First-principles data

wolframite-type MnMoO4 in P2/c, monoclinic, -2.25% biaxial strain in the (001) plane; LC-ωPBE; largest spin moment on one atom 4.517 μB
PtPdCo6Si4 in Pm, monoclinic; PBEsol; formation energy -0.52 eV/atom
TaTiSi4 in P2/c, monoclinic; PET-OMat-S (machine-learned potential); volume 14.4 Å³/atom
FePd2Zn in I4/mmm, spins up-down-up-down; r2SCAN; calculated band gap 0.00 eV
Y3Ru2In in P4/mmm; HSE06; elastic constant C33 127.8 GPa; elastic constant C44 47.48 GPa; Poisson's ratio (Hill average) 0.272; longitudinal speed of sound in a polycrystal 4.606 km/s; transverse speed of sound in a polycrystal 2.577 km/s; elastic Debye temperature 305.6 K
Ir3SiO8 in Immm, orthorhombic; MACE-MPA-0 (machine-learned potential) (remark: without LO-TO splitting); highest zone-center phonon 749 cm-1
LaCe2Fe3Ge9 in Fmm2, +0.5% biaxial strain in the (001) plane; r2SCAN; lattice constant a 6.093 Å; lattice constant b 18.29 Å; lattice constant c 9.871 Å; density 7.491 g/cm³; mean distance to the nearest neighbour 2.446 Å; shortest distance from Ge to its first shell of neighbours 2.245 Å
Ir8Ni in I4/mmm, tetragonal, +1% biaxial strain in the (110) plane; r2SCAN; calculated band gap 0.00 eV
Hf2Mn in I4/mmm, tetragonal, on the lattice of Ta2Mn; PET-OMat-S (machine-learned potential); elastic constant C44 33.92 GPa; Poisson's ratio (Hill average) 0.382; longitudinal speed of sound in a polycrystal 4.265 km/s; transverse speed of sound in a polycrystal 1.861 km/s; elastic Debye temperature 249.7 K
In2GaN3 in Immm, orthorhombic; r2SCAN; electron effective mass 0.11 m_e
VHg in P21/m; mBEEF (remark: doubtful); density of states within about 0.2 eV of the Fermi level 0.830 states/eV per atom
Na2LiCu3Ge6 in R32, rhombohedral; r2SCAN; formation energy 0.16 eV/atom
C3H5N9 in P-1, triclinic; r2SCAN; hole mass (harmonic mean over directions) 5.526 m_e
Ti4RuAu in P4/mmm; PET-OMat-S (machine-learned potential); lowest optical phonon at the zone centre (negative if imaginary) 71.71 cm⁻¹
PbMn2F6 in P-31m, on the lattice of PbCo2F6; r2SCAN; magnetic moment 1.11 μB/atom
Mn4CoPd15 in P4/mmm; r2SCAN; density of states within about 0.4 eV of the Fermi level 0.780 states/eV per atom; spin polarisation near the Fermi level -32.44 %; largest spin moment on one atom 4.107 μB
Sc2Al in P63/mmc, hexagonal, +1% biaxial strain in the (10-10) plane; rSCAN; density of states within about 0.2 eV of the Fermi level 1.227 states/eV per atom
CrRu2Ir6 in C2/m, +0.8% biaxial strain in the (001) plane; r2SCAN; longest distance from Ru to its first shell of neighbours 2.729 Å; strain normal to the (001) plane -0.463 %
Ti2ZrMoS8 in P2/m, monoclinic, -2.25% uniaxial strain along [100]; HSE12; calculated band gap 0.00 eV
ordered Sr5N2Se0.5S1.5 in P1, triclinic; HSE03; calculated band gap 1.43 eV
Cu4In2SnSb in Pm; PBEsol; volume 17.6 Å³/atom
Fe3MnPtNi7 in Pmmm, orthorhombic; HSE12s (remark: doubtful: the cell isn't fully relaxed); density of states within about 0.4 eV of the Fermi level 0.337 states/eV per atom; spin polarisation near the Fermi level -36.82 %; largest spin moment on one atom 4.378 μB
Rb2ZnGeSe4 in I-42m, tetragonal; PET-OMAD-S (machine-learned potential); volume 27.2 Å³/atom
CO2 in R-3m; r2SCAN+rVV10; calculated smallest direct gap 8.162 eV